Simulation summary

We ran DFT (r2SCAN) on interphase-boundary diffusion of Zn along coincidence-matched Cu(111)/N-terminated WC-prototype TaN(0001) (4:3 heterointerface supercell, azimuthal angle 30°, misfit strain of -0.6% and -0.6% accommodated in TaN) (remark: this method missed its lab check; an idealized interface) and found that its segregation energy from the energetically most favorable site in bulk copper (negative if exothermic) is -0.05 eV.
We ran DFT (r2SCAN) on Zn diffusion along the coincidence interface of Cu(111) with C-terminated 3C-SiC(-1-1-1) (13:9 heterointerface supercell, azimuthal angle 13.9°, misfit strain of -1.4% and -1.4% accommodated in SiC) (remark: this method missed its lab check; an idealized interface) and found that its segregation energy from the energetically most favorable site in bulk copper (negative if exothermic) is -0.07 eV.
We ran DFT (r2SCAN) on carbon diffusion along the Σ11 (113)[1$\bar{1}$0] symmetric tilt grain boundary in face-centered cubic copper (remark: this method missed its lab check) and found that its segregation energy from the energetically most favorable site in bulk copper (negative if exothermic) is -0.75 eV.
We ran RPBE on Fe diffusion along the coincidence interface of Cu(111) with β-Si3N4(0001) (matched at 9:1 surface cells, rotated by 0°, Si3N4 strained by -0.3% and -0.3%) (remark: the same calculation in r2SCAN missed its lab check; an idealized interface) and found that its segregation energy from the energetically most favorable site in bulk copper (negative if exothermic) is -0.44 eV.